DFT results

Task: estimate the r²SCAN result for AgLaSe$_2$ in P2$_1$/c, #14.
Answer: magnetic moment per atom 0.00 μB/atom

Task: estimate the Boltzmann equation in r2SCAN result for ZnBeTe2 in P-4m2 (temperature: 300, grain: 20).
Answer: direction-averaged lattice contribution to the thermal conductivity at 300 K from Boltzmann transport theory at the r2SCAN level 20.09 W/m-K, lowest directional κ$_L$ at 300 K (r2SCAN, phonon BTE) 17.68 W/m-K, r2SCAN Boltzmann-transport lattice thermal conductivity anisotropy (highest/lowest direction) at 300 K 1.20, mean relative phonon linewidth at 300 K (BTE, r2SCAN) 0.53 %, wave-like tunneling fraction of the lattice thermal conductivity at 300 K from the Boltzmann transport equation with r2SCAN 0.20 % and r²SCAN κ$_l$,avg at T = 300 K and grain size d = 20 nm 4 W/m-K

Q: What does HSE give for delafossite AgO$_2$Sc (carriers: holes)?
A: The hole mass m$_h$ along the lowest-mass direction with the HSE06 hybrid functional is 0.82 m_0, the HSE06-calculated hole mass m$_h$ along the highest-mass direction is 1.38 m_0, the assured HSE06 hole DOS effective mass is 3.56 m_0, the N$_v$*K* for holes (HSE06) is 9.7, the assured hole complexity factor calculated with the HSE06 hybrid functional is 9.1 and the HSE06 minimum direct VB1–VB2 splitting near the VBM is 1.25 eV.

Task: estimate the r2SCAN+rVV10 result for a (11$\bar{2}$0)-oriented surface of Cs$_8$Ga$_{27}$Sb$_{19}$ in R3, #146 (remark: may be polar).
Answer: specific surface energy 0.64 J/m^2

Task: estimate the r2SCAN+U result for Ni3O4 in C2/m.
Answer: cell volume per atom 9.8 A^3/atom

Task: estimate the Boltzmann equation in PET-OMat, on a structure that the potential relaxed and DFT didn't result for Al$_2$MgMnO$_6$ in R3, #146 (temperature: 300).
Answer: wave-like tunneling fraction of κ$_L$ at 300 K from the Boltzmann transport equation with a machine learning potential 2.00 %, 4ph share of the total scattering rate of heat-carrying phonons at 300 K (phonon BTE with an ML potential) 3.0 %, κ-weighted median phonon MFP (MLIP, BTE, 300 K) 40.7 nm, κ$_L$ along a at 300 K (MLIP, BTE) 18.35 W/m-K, bb component of the lattice thermal conductivity tensor at 300 K (BTE with MLIP force constants) 18.35 W/m-K and c-axis κ$_{lat}$ at 300 K from Boltzmann transport with a machine-learned force field 17.61 W/m-K

Q: What does HSE give for Li$_2$NO$_{15}$Sb$_8$ScZr in C2, #5?
A: The calculated E$_g$^dir is 3.18 eV.

Task: estimate the r2SCAN's bands fitted to HSE06's (with spin-orbit coupling) result for Ag$_3$Au$_3$P$_{12}$Sn$_{10}$ in R3m, #160 (temperature: 600, bands: hse06, carriers: holes, doping: 19).
Answer: energy gap E$_g$ of the band structure used, at the HSE06+SOC level 0.89 eV

Task: estimate the r²SCAN result for a (110)-oriented surface of half-Heusler CoSbTi (no spin).
Answer: specific surface energy 1.92 J/m^2

Task: estimate the r²SCAN result for rutile TiO2 in P42/mnm.
Answer: formation energy -3.31 eV per atom
As measured, it has a formation enthalpy of -945 kJ/mol (rutile, 298 K).

Q: What does HSE give for ordered Ba$_{0.8}$Sr$_{0.2}$O in I4/m, #87?
A: The formation energy is -2.58 eV per atom.

Task: estimate the GGA-PBEsol result for FeGdNi$_2$ in P6$_3$/mmc, #194.
Answer: average transport spin polarization P (phonon scattering only) -83 %, maximum current spin polarization in any direction (electron–phonon scattering only) 85 %, magnitude of the average transport spin polarization (electron–phonon scattering only) 83 % and ρ$_{el}$-ph (T = 300 K, lowest-resistivity direction) 57.94 uOhm cm

Q: What does r²SCAN give for BaOSr$_3$Te$_3$ in P4/nmm, #129?
A: The magnetic moment per atom is 0.00 μB/atom.

Q: What does r²SCAN give for the (0001) surface of Re6OsIr in P-3m1?
A: The specific surface energy is 2.86 J/m^2.

Q: What does r2SCAN's bands fitted to HSE06's (with spin-orbit coupling) give for ordered CuGaTe$_{1.5}$Se$_{0.5}$ in C2, #5?
A: The energy gap E$_g$ of the band structure used, at the HSE06+SOC level is 1.18 eV.

Task: estimate the phonons alone in r2SCAN, at 300 K result for In7SnO12 in R-3.
Answer: r2SCAN electron mean free path at 300 K 48.7 nm

Task: estimate the r²SCAN result for mullite-type GdMn$_2$O$_5$.
Answer: shear modulus G 89 GPa and elastic modulus (E) 228 GPa

Task: estimate the r2SCAN+rVV10 result for a (001)-oriented surface of BiInLaSb in P2$_1$/m, #11.
Answer: specific surface energy 0.85 J/m^2

Q: What does r2SCAN+rVV10 give for AsF$_6$Hg$_2$ in I4/mmm, #139?
A: The plasma frequency along the b axis is 2.69 eV, the unscreened plasma frequency along c is 0.10 eV and the largest principal plasma frequency is 2.69 eV.

Task: estimate the r2SCAN+rVV10 result for a (151)-oriented surface of Ag$_2$BaP$_4$ in Fddd, #70.
Answer: vacuum work function 4.23 eV

Task: estimate the HSE result for BLiO$_2$ in I$\bar{4}$2d, #122 (temperature: 300).
Answer: κ$_{ph}$ at 300 K along the most thermally conductive direction, from the BTE at the HSE06 level 38.12 W/m-K, κ$_L$,avg (300 K, isotopically pure, BTE, HSE06) 37.40 W/m-K, four-phonon scattering fraction for heat-carrying phonons at 300 K (BTE, HSE06) 4.0 %, phonon MFP at 50% of cumulative κ$_L$ at 300 K from the HSE06 Boltzmann transport equation 73.6 nm, lattice thermal conductivity κ$_a$ at 300 K (Boltzmann transport, HSE06 hybrid functional) 35.12 W/m-K and BTE-calculated LTC along the b axis at 300 K using HSE06 35.12 W/m-K

Task: estimate the r²SCAN result for C$_{12}$Mo$_4$Re$_3$W$_5$ in P4/mmm, #123.
Answer: calculated E$_{gap}$ 0.00 eV

Q: What does Boltzmann equation in r2SCAN+rVV10 give for CuO$_4$Pd$_3$ in Cmmm, #65?
A: The wave-like tunneling fraction of the lattice thermal conductivity at 300 K from the Boltzmann transport equation with r2SCAN is 0.21 % and the mean relative phonon linewidth at 300 K (BTE, r2SCAN) is 0.43 %.

Task: estimate the r²SCAN result for BrH$_4$K$_3$Ni in P4/nmm, #129.
Answer: crystal density 2.39 g/cm³, formation energy ΔE$_{cp}$ relative to the most competing phases 19 meV atom⁻¹ and cohesive energy E$_c$ 2.62 eV per atom